DFT results

Task: estimate the r²SCAN result for In₃AuSb₂Te₂ in #115.
Answer: formation energy -0.26 eV/atom